rev-vdW-DF2//r²SCAN+rVV10 run on reorganized amorphous SiO2 surface with OH termination after HF adsorption to a coverage of 1.4 nm⁻², reaction HF(g) → HF(surface, split or whole), simulation cell with a 1.45 nm² cross-section parallel to the surface (remark: not checked against measurements; a rebuilt layer, which a real surface needn't reach; one patch of a glass that a learned potential made) finished: mean energy change of the reaction on going from zero to this coverage = -1.14 eV, coverage-averaged reaction energy, 0.7 nm⁻² → this coverage = -1.18 eV
rev-vdW-DF2//r²SCAN+rVV10 run on initially clean Pd(111) after adsorption of 15.3 O atoms per nm², reaction H2O(g) → O(surface) + H2(g), simulation cell with a 0.79 nm² cross-section parallel to the surface (remark: r2SCAN+rVV10 missed its lab check; a rebuilt layer, which a real surface needn't reach; its electronic state is in doubt; r2SCAN+rVV10's magnetism here may be an artefact) finished: mean energy change of the reaction on going from zero to this coverage = 1.59 eV
r²SCAN+rVV10 run on rearranged form of hydroxylated tetragonal SrTiO3(001), SrO-ended, with OH that bridge two Sr and lattice OH, after replacing 6.6 OH per nm² by F, reaction OH(surface) + 1/2 F2(g) → F(surface) + 1/2 O2(g) + 1/2 H2(g), 1.21 nm² cell (remark: not checked against measurements) finished: mean energy change of the reaction on going from zero to this coverage = -0.95 eV
r²SCAN+rVV10 run on bare ZrO2(001) (monoclinic, rearranged, 8.4 HBr adsorbed per nm²), reaction HBr(g) → HBr(surface, split or whole), simulation cell with a 1.07 nm² cross-section parallel to the surface (remark: not checked against measurements; a rebuilt layer, which a real surface needn't reach) finished: mean energy change of the reaction on going from zero to this coverage = -1.46 eV, coverage-averaged reaction energy, 5.6 nm⁻² → this coverage = -0.91 eV
r²SCAN+rVV10 run on initially clean Ru(10-10) after adsorption of 6.5 F atoms per nm², reaction HF(g) → F(surface) + 1/2 H2(g), simulation cell with a 0.92 nm² cross-section parallel to the surface (remark: this method missed its lab check; its electronic state is in doubt; r2SCAN+rVV10's magnetism here may be an artefact) finished: mean energy change of the reaction on going from zero to this coverage = -0.66 eV
RPBE//r²SCAN+rVV10 run on initially bare Au(100), after adsorbing 5.9 Cl per nm², reaction Cl(g) → Cl(surface), 1.34 nm² cell (remark: r2SCAN+rVV10 missed its lab check) finished: mean energy change of the reaction on going from zero to this coverage = -2.06 eV
RPBE//r²SCAN+rVV10 run on initially clean Nb(110) after adsorption of 3.3 Br atoms per nm², reaction Br(g) → Br(surface), simulation cell with a 0.92 nm² cross-section parallel to the surface (remark: r2SCAN+rVV10 missed its lab check) finished: mean energy change of the reaction on going from zero to this coverage = -3.87 eV
rev-vdW-DF2//r²SCAN+rVV10 run on F-covered GaN(10-10) at a coverage of 8.1 F atoms/nm², starting from the clean surface, reaction F(g) → F(surface), simulation cell with a 0.99 nm² cross-section parallel to the surface (remark: not checked against measurements; a rebuilt layer, which a real surface needn't reach) finished: mean energy change of the reaction on going from zero to this coverage = -4.54 eV
RPBE//r²SCAN+rVV10 run on initially clean W(110) after adsorption of 1.2 N atoms per nm², reaction N(g) → N(surface), simulation cell with a 0.85 nm² cross-section parallel to the surface (remark: r2SCAN+rVV10 missed its lab check) finished: mean energy change of the reaction on going from zero to this coverage = -6.60 eV
HSE06//r²SCAN+rVV10 run on initially bare Si(100), with buckled dimers (p(2×2)), after adsorbing 3.4 S per nm², reaction 1/2 S2(g) → S(surface), 1.18 nm² cell (remark: r2SCAN+rVV10 missed its lab check on metals; a rebuilt layer, which a real surface needn't reach) finished: mean energy change of the reaction on going from zero to this coverage = -2.30 eV, coverage-averaged reaction energy, 1.7 nm⁻² → this coverage = -2.15 eV
RPBE//r²SCAN+rVV10 run on pristine rutile GeO2(110) after substitution of 2 F for each of 3.7 O/nm², reaction O(surface) + 2 HF(g) → 2 F(surface) + H2O(g), simulation cell with a 1.07 nm² cross-section parallel to the surface (remark: not checked against measurements; sensitive to the slab's thickness) finished: mean energy change of the reaction on going from zero to this coverage = -0.77 eV, coverage-averaged reaction energy, 2.8 nm⁻² → this coverage = -0.27 eV
r²SCAN+rVV10 run on initially bare ZrN(100), after replacing 1.2 N per nm² by 2 O each, reaction N(surface) + 2 H2O(g) → 2 O(surface) + NH3(g) + 1/2 H2(g), 0.84 nm² cell (remark: not checked against measurements) finished: mean energy change of the reaction on going from zero to this coverage = -1.91 eV